Crystal & Space group & System & Method & Calculated smallest direct gap [eV] & experiment \\
\hline
Sc2MgO4 & No. 160 & at a pressure of 10 GPa & PBE & 3.359 & - \\
rock-salt silver monochloride & - & sheared by +4.5% between the [001] and [110] axes & GFN1-xTB (tight binding) & 3.128 & unstrained AgCl (Fm-3m): smallest direct gap = 5.15 eV \\